formula  space group  case  method  remark  result
monoclinic InGa$_{6}$AsSb$_{6}$  Cm, monoclinic  neutral Sb vacancy (VSb) (site 3 of 6), 42-atom supercell  DFT-PBEsol  -  avg. 1NN radial relaxation around the defect (+ outward, − inward) -0.619 Å; largest displacement magnitude among host-lattice atoms 0.931 Å
orthorhombic YTiAu$_{6}$  Pmm2, orthorhombic  neutral Au vacancy (VAu) (site 2 of 4), 32-atom supercell  DFT-r2SCAN  -  avg. 1NN radial relaxation around the defect (+ outward, − inward) -0.017 Å; largest displacement magnitude among host-lattice atoms 0.283 Å
TiTcPtAl  F-43m  neutral Ti-on-Al antisite, 32-atom cell  DFT-r2SCAN  -  avg. 1NN radial relaxation around the defect (+ outward, − inward) -0.009 Å; largest displacement magnitude among host-lattice atoms 0.037 Å
monoclinic Cu$_{11}$Sb$_{3}$  Pm, monoclinic  neutral Sb-on-Cu antisite defect (SbCu) (site 1 of 11), 28-atom supercell  DFT-r2SCAN  -  avg. 1NN radial relaxation around the defect (+ outward, − inward) 0.152 Å; largest displacement magnitude among host-lattice atoms 0.370 Å
monoclinic In$_{6}$P$_{4}$AsSb  C2, monoclinic  neutral P vacancy (VP) (site 2 of 4), 36-atom supercell  DFT-r2SCAN  -  avg. 1NN radial relaxation around the defect (+ outward, − inward) -0.216 Å; largest displacement magnitude among host-lattice atoms 0.458 Å
tetragonal InAl$_{2}$BN$_{4}$  P-42m, tetragonal  neutral N vacancy (VN), 32-atom supercell  DFT-HSE06  doubtful: the result may have an error that comes from the set-up or the analysis  avg. 1NN radial relaxation around the defect (+ outward, − inward) 0.326 Å
cubic CaLaAuCu  F-43m, cubic  neutral Au-on-La antisite defect (AuLa), 32-atom supercell  DFT-r2SCAN  -  avg. 1NN radial relaxation around the defect (+ outward, − inward) 0.107 Å; largest displacement magnitude among host-lattice atoms 0.295 Å
monoclinic InGaAlP$_{3}$  P2$_{1}$, monoclinic  neutral Ga vacancy (VGa), 24-atom supercell  DFT-r2SCAN  -  avg. 1NN radial relaxation around the defect (+ outward, − inward) -0.088 Å; largest displacement magnitude among host-lattice atoms 0.216 Å